DFT results

compound	space group	system	theory	four-phonon (4ph) share of scattering among the phonons responsible for heat transport at 500 K from the Peierls–Boltzmann equation in r2SCAN [%]	phonon mean free path at which the normalized cumulative κ<sub>L</sub> reaches 0.5 (BTE with r2SCAN, T = 500 K) [nm]
MnAc<sub>2</sub>O<sub>5</sub>	Pnma	temperature: 500	DFT (r2SCAN)	13.2	3.8